First-principles data

With r2SCAN meta-GGA, we obtain for RuPtP [Pnma] a volume-normalized absorption cross section of a small nanosphere in water (400–700 nm) of 15 μm²/μm³ and a volume-normalized absorption cross section of a small nanosphere in water (700–1350 nm) of 5.9 μm²/μm³. With r2SCAN meta-GGA, we obtain for Li₃CmAs₂ [No. 164] a volume-normalized absorption cross section of a small nanosphere in water (400–700 nm) of 9.3 μm²/μm³ and a volume-normalized absorption cross section of a small nanosphere in water (700–1350 nm) of 1.8 μm²/μm³. Calculations on SrPdIn3 [I4mm] with r2SCAN meta-GGA yield a volume-normalized absorption cross section of a small nanosphere in water (400–700 nm) of 23 μm²/μm³ and a volume-normalized absorption cross section of a small nanosphere in water (700–1350 nm) of 4.4 μm²/μm³. With r2SCAN meta-GGA, we obtain for EuTiO3 [Pm-3m] a volume-normalized absorption cross section of a small nanosphere in water (400–700 nm) of 2.8 μm²/μm³ and a volume-normalized absorption cross section of a small nanosphere in water (700–1350 nm) of 12 μm²/μm³. With r2SCAN meta-GGA, we obtain for La₃Ni₈Al intermetallic [No. 160] a volume-normalized absorption cross section of a small nanosphere in water (400–700 nm) of 13 μm²/μm³ and a volume-normalized absorption cross section of a small nanosphere in water (700–1350 nm) of 4.3 μm²/μm³. Calculations on Ba₃Pd₄Al₇ intermetallic [No. 12] with r2SCAN meta-GGA yield a volume-normalized absorption cross section of a small nanosphere in water (400–700 nm) of 24 μm²/μm³ and a volume-normalized absorption cross section of a small nanosphere in water (700–1350 nm) of 6.4 μm²/μm³. Calculations on YbCu [Pnma] with r2SCAN meta-GGA yield a volume-normalized absorption cross section of a small nanosphere in water (400–700 nm) of 27 μm²/μm³ and a volume-normalized absorption cross section of a small nanosphere in water (700–1350 nm) of 4.4 μm²/μm³. Calculations on Pr3Pt3Sb4 [I-43d] with r2SCAN meta-GGA yield a volume-normalized absorption cross section of a small nanosphere in water (400–700 nm) of 9.6 μm²/μm³ and a volume-normalized absorption cross section of a small nanosphere in water (700–1350 nm) of 9.0 μm²/μm³. Calculations on the hafnium aluminum silicide Hf₂AlSi [No. 38] with r2SCAN meta-GGA yield a volume-normalized absorption cross section of a small nanosphere in water (400–700 nm) of 13 μm²/μm³ and a volume-normalized absorption cross section of a small nanosphere in water (700–1350 nm) of 6.0 μm²/μm³. Calculations on CaZn₂Al₄ intermetallic [No. 65] with r2SCAN meta-GGA yield a volume-normalized absorption cross section of a small nanosphere in water (400–700 nm) of 8.3 μm²/μm³ and a volume-normalized absorption cross section of a small nanosphere in water (700–1350 nm) of 2.9 μm²/μm³. Calculations on BaSrNi2P2 [P-3m1] with r2SCAN meta-GGA yield a volume-normalized absorption cross section of a small nanosphere in water (400–700 nm) of 31 μm²/μm³ and a volume-normalized absorption cross section of a small nanosphere in water (700–1350 nm) of 7.5 μm²/μm³. Calculations on ScZrZnGa intermetallic [No. 216] with r2SCAN meta-GGA yield a volume-normalized absorption cross section of a small nanosphere in water (400–700 nm) of 15 μm²/μm³ and a volume-normalized absorption cross section of a small nanosphere in water (700–1350 nm) of 3.9 μm²/μm³. Calculations on Ti₃MoIr₂ intermetallic [No. 123] with r2SCAN meta-GGA yield a volume-normalized absorption cross section of a small nanosphere in water (400–700 nm) of 11 μm²/μm³ and a volume-normalized absorption cross section of a small nanosphere in water (700–1350 nm) of 2.9 μm²/μm³. Calculations on La₃Ni₂Sn₂ intermetallic [No. 71] with r2SCAN meta-GGA yield a volume-normalized absorption cross section of a small nanosphere in water (400–700 nm) of 19 μm²/μm³ and a volume-normalized absorption cross section of a small nanosphere in water (700–1350 nm) of 6.4 μm²/μm³. With r2SCAN meta-GGA, we obtain for Zr₂NiAl₂ intermetallic [No. 15] a volume-normalized absorption cross section of a small nanosphere in water (400–700 nm) of 16 μm²/μm³ and a volume-normalized absorption cross section of a small nanosphere in water (700–1350 nm) of 5.9 μm²/μm³. Calculations on the yttrium scandium arsenide YSc₃As₄ [No. 65] with r2SCAN meta-GGA yield a volume-normalized absorption cross section of a small nanosphere in water (400–700 nm) of 12 μm²/μm³ and a volume-normalized absorption cross section of a small nanosphere in water (700–1350 nm) of 3.7 μm²/μm³. With r2SCAN meta-GGA, we obtain for the yttrium nickel platinum carbide Y₂NiPtC [No. 123] a volume-normalized absorption cross section of a small nanosphere in water (400–700 nm) of 20 μm²/μm³ and a volume-normalized absorption cross section of a small nanosphere in water (700–1350 nm) of 6.5 μm²/μm³. With r2SCAN meta-GGA, we obtain for BaMg2Ni [Cmcm] a volume-normalized absorption cross section of a small nanosphere in water (400–700 nm) of 22 μm²/μm³ and a volume-normalized absorption cross section of a small nanosphere in water (700–1350 nm) of 6.5 μm²/μm³. Calculations on Ca2InSn3 [Cmmm] with r2SCAN meta-GGA yield a volume-normalized absorption cross section of a small nanosphere in water (400–700 nm) of 16 μm²/μm³ and a volume-normalized absorption cross section of a small nanosphere in water (700–1350 nm) of 3.5 μm²/μm³. With r2SCAN meta-GGA, we obtain for Sc₃Ni₄ intermetallic [No. 148] a volume-normalized absorption cross section of a small nanosphere in water (400–700 nm) of 16 μm²/μm³ and a volume-normalized absorption cross section of a small nanosphere in water (700–1350 nm) of 5.3 μm²/μm³. With r2SCAN meta-GGA, we obtain for CaAu₇Ga₂Sn₂ intermetallic [No. 65] a volume-normalized absorption cross section of a small nanosphere in water (400–700 nm) of 12 μm²/μm³ and a volume-normalized absorption cross section of a small nanosphere in water (700–1350 nm) of 2.9 μm²/μm³. With r2SCAN meta-GGA, we obtain for BaPtIn₅ intermetallic [No. 123] a volume-normalized absorption cross section of a small nanosphere in water (400–700 nm) of 17 μm²/μm³ and a volume-normalized absorption cross section of a small nanosphere in water (700–1350 nm) of 3.5 μm²/μm³. With r2SCAN meta-GGA, we obtain for Ba₂YPd₄Sn₃ intermetallic [No. 115] a volume-normalized absorption cross section of a small nanosphere in water (400–700 nm) of 26 μm²/μm³ and a volume-normalized absorption cross section of a small nanosphere in water (700–1350 nm) of 7.7 μm²/μm³. With r2SCAN meta-GGA, we obtain for CoNiRh₂ intermetallic [No. 123] a volume-normalized absorption cross section of a small nanosphere in water (400–700 nm) of 10 μm²/μm³ and a volume-normalized absorption cross section of a small nanosphere in water (700–1350 nm) of 3.1 μm²/μm³.